Simulation summary

## cubic Ta4Cr2B (space group Fd-3m)
GGA-PBE results
lattice constant a: 11.88 Å